Calculations on the etch step (*N)2(*NH)Si(CF3) + H2O(g) → (*N)2(*NH)Si(OH) + CHF3(g) (H2O replacing CF3) on β-Si3N4(0001) surface with 6.0 NH2 groups and 6.0 NH groups per nm² (1.50 nm² cell) with r²SCAN+rVV10 (remark: not checked against measurements) yield an E_ads of the reactant (negative if bound) of -0.54 eV and an energy of reaction for infinitely separated reactants and products of -1.47 eV.
With LC-ωPBE-D3(BJ)/SMD//B3LYP-D4 with no outer waters, we obtain for the aqueous conversion of [Mo(C4H4O6)(H2O)3]⁺ (octahedral, quartet, ligand bound by 1 alcohol OH and 2 carboxyl O, protonated at alcohol O and coordinated alcohol O) to [Mo(C4H5O6)(OH)(H2O)4]⁺ (octahedral, quartet, ligand bound by 1 carboxyl O, protonated at alcohol O ×2 and carboxyl O) (balanced by liquid water; ligand, in any protonation state: L-tartrate) (remark: not checked against measurements) a ΔG°(25 °C) of 37.8 kJ/mol.
Calculations on a Cl atom (bonded to W; accepting an H bond from O) of intact adsorbed WOCl4 on hydroxylated α-Al2O3(0001) surface with 15.3 bridging OH groups per nm² (coverage 0.73 per nm²) with HSE06 ΔSCF on r²SCAN+rVV10 geometries (remark: its lab check passed, but had no case like this; a bond of the surface opens) yield a Cl 2p3/2 BE (vs. E_vac of the adsorbate-free surface, one-point calibration to experiment) of 202.52 eV.
With r2SCAN, we obtain for an O atom (bonded to 1 In and 2 Ga; 2.75 Å from the defect) at interstitial H (charge +1; as a hydroxyl; nearest metals Ga at 2.4 Å, Ga at 2.4 Å, In at 2.8 Å, In at 2.9 Å and Ga at 3.0 Å) in amorphous In-Ga oxide (In:Ga = 1:1) (remark: such values missed their lab check; a learned potential made the glass; includes a lasting rearrangement of the glass) a ¹⁷O quadrupolar coupling constant C_Q of 5.54 MHz and an electric field gradient asymmetry parameter of 0.69.
With rev-vdW-DF2 + harmonic transition-state theory, we obtain for B diffusing outward at the Si-terminated (112) surface of WSi2 (tetragonal) (1.2 B atoms/nm², from its most stable site 2.15 to 4.3 Å deep to that up to 2.15 Å deep) (remark: not checked against measurements; a lower route may have been missed; the saddle leads to a state with a displaced host atom) a log₁₀[k(200 °C)/s⁻¹] of 3.0, a log₁₀[k(300 °C)/s⁻¹] of 4.8 and a log₁₀[k(400 °C)/s⁻¹] of 6.0.
With r²SCAN on HSE06 geometries, we obtain for Au incorporated on the Si sublattice (Au_Si) in 4H-carborundum (4H polytype, charge -1, spin 1, on the hexagonal site of Si, about Cs symmetry, nucleus: Si with 4 C at 1.83 to 1.89 Å, 3.16 Å from the atom with the most spin, mean of 2 alike) (remark: the ground state is unsure; the isotropic part lacks core polarization) a Si-29 contact hyperfine constant of 9.01 MHz and an axial component b of the ²⁹Si hyperfine tensor (A∥ = a + 2b) of 0.23 MHz.
With optB88-vdW on rev-vdW-DF2 geometries, we obtain for an ordered monolayer of the alkyne C10H18 (R-C≡CH → RCC* + ½ H2, R = octyl) on bare Rh(111) (4.6 molecules per nm², 2 per cell) (remark: not checked against measurements) a reaction energy per molecule relative to the uncoated surface and gas-phase molecules (negative = favorable) of -2.73 eV.
With rev-vdW-DF2//r²SCAN+rVV10, we obtain for the reaction O-H* + Ta(NtBu)(NEt2)3 → O-Ta(NtBu)(NEt2)2* + HNEt2 (first ligand exchange) on hydroxylated monoclinic HfO2(001) with 7.6 bridging OH/nm² (1.06 nm² cell) (remark: not checked against measurements) a reactant adsorption energy (negative if bound) of -1.40 eV, an E_rxn (separated products vs. separated reactants) of -0.63 eV, a ΔE_rxn from the separated reactants to the separated products, at the most favourable site found of -2.11 eV, a reaction energy ΔE, separated reactants → adsorbed products (before desorption) of -1.50 eV and a desorption energy of the gaseous product of 0.87 eV.
With optB86b-vdW on r²SCAN geometries, we obtain for vacancy-assisted Sb migration in pentatitanium trisilicide (P63/mcm) (starting from Sb on Ti's site and a vacancy of Ti, whose lowest pair has Sb moved to Si's site) (remark: the same calculation in r2SCAN missed its lab check; an upper bound) an activation energy of diffusion at a fixed vacancy concentration of 1.90 eV.
Calculations on an In atom (bonded to 6 O; 3.14 Å from the defect) at interstitial H (charge -1; as a hydroxyl; nearest metals In at 2.5 Å, Ga at 2.7 Å, In at 2.8 Å, In at 2.8 Å and In at 3.1 Å) in amorphous In-Ga-O with In:Ga = 3:1 with LAK on r²SCAN geometries (remark: such values missed their lab check, which had only other elements; a learned potential made the glass; metals trap two of the electrons, and in HSE06 such forms are almost never as stable as charge +1; the sign means little, as η is near 1) yield a quadrupole coupling constant C_Q of ¹¹⁵In of -200 MHz.
With r2SCAN, we obtain for Ru on In's site in bixbyite In2O3 (Ia-3) (on the In site with 6 O neighbours at a mean 2.18 Å, net spin 2 μB at charge +1 and 1 μB at charge 0) (remark: a real capture probably passes through an excited state; one charge would lose its carrier to a band; from an extrapolated curve; such barriers missed their lab check, and real ones can be far lower) a Marcus-theory energy barrier to electron capture, initial charge +1 of 0.33 eV.
With RPBE//rev-vdW-DF2, we obtain for HCl* on NiSi2(111) (Si-terminated) with 15.6 Ni per nm² pre-adsorbed (1.15 nm² cell) (remark: the same calculation in rev-vdW-DF2 missed its lab check on clean surfaces; it binds differently on the clean surface) a change in E_ads with respect to the pristine surface (positive = less strongly bound) of -0.01 eV.
Calculations on a Zn atom (with a share of the trapped electrons; neighbours O at 2.00, 2.24 and 2.26 Å; H at 1.67 Å; nearest metal Zn at 2.46 Å; 1.67 Å from the defect) at an O vacancy with one H 2.7 Å away (charge -1; as H on metal; the missing O was bonded to 1 In and 3 Zn; the metals nearest to the vacant site are Zn at 1.6 Å, Zn at 1.8 Å, In at 2.0 Å, Zn at 2.2 Å and Zn at 3.1 Å) in a-In–Ga–Zn–O with cation ratio In:Ga:Zn = 5:1:6 with r²SCAN ΔSCF (remark: not checked against measurements; a learned potential made the glass; it may ionize in a larger cell; metals trap two of the electrons, and in HSE06 such forms are almost never as stable as charge +1; without the cell's charged background, about 0.2 eV higher per unit of positive charge) yield a Zn 2p XPS binding energy shift vs. the mean over Zn atoms in the defect-free film of -0.33 eV.
With r2SCAN, we obtain for vacancy-assisted Nb migration in hafnium metal (P63/mmc) (on Hf's site, paired with a vacancy of Hf) (remark: not checked against measurements) a barrier to migration parallel to the (001) plane of 0.83 eV, an upper limit on the migration energy for diffusion in all three dimensions of 0.88 eV, a peak energy of the highest impurity–vacancy exchange step, measured from the most strongly bound impurity–vacancy pair of 0.83 eV and an E_b(solute–vacancy), with E_b > 0 for attraction of 0.13 eV.
With r²SCAN+rVV10//rev-vdW-DF2, we obtain for the surface reaction AlF3_ads → AlF2_ads + F_ads on RuAl(110), Al/Ru termination (remark: the same calculation in rev-vdW-DF2 missed its lab check; the slab's lower magnetic state isn't used) an activation barrier relative to the adsorbed reactant of 0.71 eV and a saddle-point energy with respect to the gaseous reactant of -1.24 eV.
With PBEsol, we obtain for Ru substituting for Al at the Σ5 (310)[001] symmetric tilt grain boundary in L12 Al3Sc (0.95 solute atoms per nm²) (remark: not checked against measurements) a minimum E_seg with respect to an equivalent bulk Al3Sc site (negative if bound) of -1.51 eV.
With HSE06, we obtain for the Y-vacancy pair (Y_Al–Vac_N) in w-aluminium nitride (charge +2, spin 1/2, about Cs symmetry) a spin population summed over all Al atoms of 0.55 electrons, a spin population summed over all N atoms of 0.25 electrons and a spin population summed over all Y atoms of 0.21 electrons.
Calculations on InAlP2 (P-4m2) with Te replacing 3.12% of the P atoms, i.e. 6.8×10²⁰ Te atoms per cm³ (ordered alloy, periodic array of neutral dopants, at the undoped r2SCAN lattice) with r2SCAN (remark: not checked against measurements) yield a (E_F − E_CBM)_SOC − (E_F − E_CBM)_noSOC for the rigid-band pristine host with the same number of electrons of 0.024 eV.
Calculations on INT1 on the aqueous pathway for HF2⁻ scission of the Si–Si bond of the silicon model cluster SiF3–SiH2OH (3 further explicit waters, etchant at 1 mol/L, associative path; at this point: adduct) with ωB97M-V/SMD//B3LYP-D4 yield a Si(central)–Si(leaving) Wiberg index of 0.86, a charge of the central Si in Knizia's intrinsic atomic orbital scheme of 1.65 e and a q_IAO(leaving Si) of 0.73 e.
Calculations on the reaction Ga(CH3)3(g) → Ga(CH3)2* + CH3* (dissociative adsorption; Ga(CH3)2 goes to the Ge rest atom and CH3 to the Ge adatom) at an adatom and the nearest rest atom (bare Ge and bare Ge) on bare Ge(111)-(2×2) surface with adatoms (1.66 nm² cell) with r²SCAN+rVV10 (remark: this method missed its lab check on barriers) yield a ΔE‡ (from the adsorbed state) of 0.34 eV, a transition-state energy relative to the separated reactants of -0.51 eV, a reverse reaction barrier of 0.95 eV and a ΔE‡_overall, largest rise from any state to a subsequent one of 0.34 eV.
With DD-r²SCAN + one-dimensional multiphonon theory with HSE06 coupling, we obtain for Zn incorporated on the Sn sublattice (Zn_Sn) in rutile stannic oxide (net spin 3 μB at charge +1 and 2 μB at charge 0) (remark: the same atoms are lower as another defect; the carrier changes its orbital on the way; from an extrapolated curve; other routes probably dominate; such values missed their lab check badly, and real capture can be far faster) an electron trapping cross-section at 300 K, direct multiphonon mechanism, trap charge +1 before capture of 3.1e-21 cm².
Calculations on a C atom (bonded to O and Co) of intact adsorbed CoCp(CO)2 on pristine GaN (10-10) facet (coverage 1.01 per nm²) with r²SCAN ΔSCF on r²SCAN+rVV10 geometries (remark: not checked against measurements) yield an initial-state part of the C 1s shift (relative to C bonded to O and Co in gaseous CoCp(CO)2) of 1.01 eV.
Calculations on the reaction O-H* + Si2Cl6 → O-Si(SiCl3)Cl2* + HCl (first ligand exchange; SiCl3 = trichlorosilyl) on bixbyite Y2O3(111) ALD starting surface with 3.1 bridging hydroxyls (OH) per nm² (1.94 nm² cell) with RPBE//r²SCAN+rVV10 (remark: not checked against measurements) yield a reactant adsorption energy (negative if bound) of -0.75 eV and a ΔE_rxn from the separated reactants to the separated products, at the most favourable site found of -0.22 eV.
With ωB97M-V//ωB97X-D3(BJ), we obtain for the gas-phase dissociation Hf(GeH3)(NMe2)3⁻ → Hf(NMe2)3 + GeH3⁻ (remark: not checked against measurements; the ion is at best metastable; a dipole-bound anion wouldn't show in this basis) an energy change on dissociation at 0 K of 1.34 eV.